DFT results

Calculations on VAlO3 in R32 (+2% uniaxial strain along [11-20]) with PBEsol yield a theoretical band gap of 0.00 eV.